Computed values

GeLiPd4Si (space group P4/mmm); r2SCAN+rVV10; theoretical density: 8.86 g/cm^3; E_hull (compound itself excluded from the hull): 50 meV atom⁻¹; cohesive energy (E_coh): 4.62 eV per atom; D(E_F): 0.32 per eV per atom
CaGe2S5 (space group Cmce); r2SCAN; theoretical density: 2.77 g/cm^3; E_hull (compound itself excluded from the hull): 34 meV atom⁻¹; cohesive energy (E_coh): 3.97 eV per atom
VSi2 (space group Cmcm); r2SCAN; theoretical density: 4.63 g/cm^3; E_hull (compound itself excluded from the hull): 185 meV atom⁻¹; cohesive energy (E_coh): 4.95 eV per atom; D(E_F): 0.22 per eV per atom; vs lab value: VSi2 (hexagonal, P6222): density = 4.5 g/cm³
Pd14Y5 (space group C2/m); r2SCAN; theoretical density: 9.44 g/cm^3; E_hull (compound itself excluded from the hull): 42 meV atom⁻¹; cohesive energy (E_coh): 4.95 eV per atom; D(E_F): 0.29 per eV per atom
FeMnSn4 (space group P4/m); r2SCAN; theoretical density: 8.00 g/cm^3; E_hull (compound itself excluded from the hull): 92 meV atom⁻¹; cohesive energy (E_coh): 3.41 eV per atom; D(E_F): 0.44 per eV per atom
Mg2NiO4 (space group P4122); r2SCAN; theoretical density: 4.09 g/cm^3; E_hull (compound itself excluded from the hull): 10 meV atom⁻¹; cohesive energy (E_coh): 4.89 eV per atom
MgAlIO6 (space group P42nm); r2SCAN; theoretical density: 5.00 g/cm^3; E_hull (compound itself excluded from the hull): 11 meV atom⁻¹; cohesive energy (E_coh): 4.40 eV per atom
B2Ru3 (space group P-62m); r2SCAN; theoretical density: 9.94 g/cm^3; E_hull (compound itself excluded from the hull): 45 meV atom⁻¹; cohesive energy (E_coh): 6.49 eV per atom; D(E_F): 0.35 per eV per atom